Calculated properties

compound & space group & case & functional & remark & result & measured \\
\hline
germanium disulfide & Fdd2, no. 43 & -0.8% axial strain in the [010] direction & PET-OMAD-S (machine-learned potential) & without LO-TO splitting & highest phonon wavenumber at q = 0 (without LO–TO splitting) 423 1/cm & - \\
Sn2Sb2Te3Se2 & Cm & - & LDA & doubtful: differences from other cells or methods may come from unequal k-meshes, smearings or other settings & largest normal-mode wavenumber at the simulation cell's Brillouin-zone center 156.8 1/cm & - \\
C₆N₆O₃ & P6₃/m, no. 176 & - & MACE-MPA-0+D3(BJ) (machine-learned potential) & - & E_form 0.00 eV per atom & - \\
Au₂Al₂SeS₃ & C2, no. 5 & in the Ag₂Al₂SeS₃ lattice & HSE06 & - & avg. NN distance rNN 2.316 angstrom; mean Au-site bond distance (CN = 4) 2.678 angstrom & - \\
D022-Mn₃Ga & - & -2% axial strain in the [001] direction & PET-OMat-S (machine-learned potential) & - & atomic volume 12.4 A^3/atom & - \\
Tl2PtBr5F & I4mm & - & HSE06 & - & computed band gap Eg 2.29 eV & - \\
AlSiCN & P3m1, no. 156 & - & r²SCAN & - & K0 217 GPa & - \\
Na₂CuNbS₄ & I4̄2m, no. 121 & - & HSEsol & - & computed band gap Eg 1.83 eV & - \\
GaIn₂AlN₄ & I4̄, no. 82 & - & r²SCAN & - & c33 221.8 GPa; c44 125.2 GPa; Hill-averaged Poisson ratio 0.287; Vickers hardness (empirical model) 12.69 GPa; longitudinal sound speed in the polycrystalline material 6.806 km/s; polycrystalline transverse sound velocity 3.717 km/s & - \\
SrCaAl₂Si₂O₈F₂ & C2, no. 5 & (010) in-plane biaxial strain of -2.25%, no out-of-plane cell relaxation & evGW0@r2SCAN & - & computed direct gap Eg,dir 8.745 eV & - \\
MnCo₄Ga₃ & R3̄m, no. 166 & -3.6% biaxial strain parallel to (0001) & LDA & - & density of states within about 0.2 eV of the Fermi energy 0.541 states/eV per atom; spin polarisation near the Fermi level 45.55 %; largest atomic spin magnetic moment 2.745 μ_B & - \\
TaNb₃Ga₄ & Cm, no. 8 & - & r²SCAN & - & atomic volume 16.4 A^3/atom & - \\
CoWF₆ & R3̄, no. 148 & in the MnWF₆ lattice & PET-OMat-S (machine-learned potential) & without LO-TO splitting & highest phonon wavenumber at q = 0 (without LO–TO splitting) 609 1/cm & - \\
RuGaGe & F4̄3m, no. 216 & - & SevenNet-l3i5 (machine-learned potential) & - & atomic volume 17.4 A^3/atom & - \\
SrCaY₂Au₄Zn₄ & C2/m, no. 12 & -2.4% biaxial strain parallel to (001) & HSE06 & doubtful: the average over energy may be far from the value at the Fermi level itself, and can even change the other way & density of states within about 0.4 eV of the Fermi energy 0.515 states/eV per atom & - \\
CaCu₂SiSe₄ & I4̄2m, no. 121 & - & r²SCAN & - & mass per unit volume 4.596 g/cm^3; avg. NN distance rNN 2.397 angstrom; lattice parameter a 6.155 angstrom; c lattice constant 9.750 angstrom; mean Se-site bond distance (CN = 3) 2.395 angstrom & - \\
NiAs-type magnesium telluride & - & - & LDA+SOC & - & computed band gap Eg 0.50 eV & MgTe (phase not stated): band gap 3.49 eV \\
KGaSnS₄ & I4̄, no. 82 & +1.5% biaxial strain parallel to (001) & PBEsol & - & low-frequency dielectric constant 8.2 & - \\
BaSr₃Pt₄Ni₄ & Pmm2, no. 25 & - & PBEsol & - & longitudinal sound speed in the polycrystalline material 3.943 km/s; polycrystalline transverse sound velocity 2.017 km/s; elastic Debye temperature θD 256.5 K & - \\
Y₅Te & P4/mmm, no. 123 & - & PET-OMat-S (machine-learned potential) & - & K0 42 GPa & - \\
Y₂CS & R3m, no. 160 & -1.5% biaxial strain parallel to (112̄0) & r²SCAN & - & strain perpendicular to the (112̄0) plane 0.889 % & - \\
CdZnTe₂ & Pmm2, no. 25 & (001) in-plane biaxial strain of +2%, no out-of-plane cell relaxation & HSE06 & - & avg. NN distance rNN 2.766 angstrom; shortest Te–X distance (X in the first shell) 2.721 angstrom; longest Te–neighbour distance in the first coordination sphere 2.859 angstrom & - \\
LaY₂Au₂Zn & I4mm, no. 107 & - & PBEsol & - & density of states within about 0.4 eV of the Fermi energy 0.783 states/eV per atom; mixing enthalpy with respect to P4/mmm Y₃Au₂Zn and P4/mmm La₃Au₂Zn 16.36 meV per atom & - \\
Cd₂AsCl & I4̄2d, no. 122 & - & PET-OMAD-S (machine-learned potential) & - & softest optical mode frequency at q = 0 (negative if unstable) 25.06 1/cm & - \\
NaLi₂Sb & Fm3̄m, no. 225 & - & r²SCAN & - & atomic volume 19.6 A^3/atom & - \\
scandium(III) sulfide & C2/m, no. 12 & -1.5% axial strain in the [010] direction & r²SCAN & - & atomic volume 21.2 A^3/atom & - \\
InWO₄ & Cmmm, no. 65 & - & MACE-MPA-0 (machine-learned potential) & doubtful: it relaxed to a cell whose proportions differ from the given one's by over 8% & softest optical mode frequency at q = 0 (negative if unstable) 105.2 1/cm & - \\
silver metaphosphate & C2/m, no. 12 & - & GW (G0W0@HSE06) & - & computed band gap Eg 2.83 eV & - \\
InGa₂Al₂P₅ & I4̄m2, no. 119 & - & PBEsol & without LO-TO splitting & highest phonon wavenumber at q = 0 (without LO–TO splitting) 446 1/cm & - \\
CaGeBr₄ & C2/m, no. 12 & in the CaGeCl₄ lattice & RS-DDH & - & computed band gap Eg 3.61 eV & - \\
Li₂MgThTe₄ & P2/m, no. 10 & - & PBEsol & - & E_form -1.01 eV per atom & - \\
HfZrSe₂Te₂ & P3̄m1, no. 164 & +1% biaxial strain parallel to (0001) & LDA & - & density of states within about 0.2 eV of the Fermi energy 0.250 states/eV per atom & - \\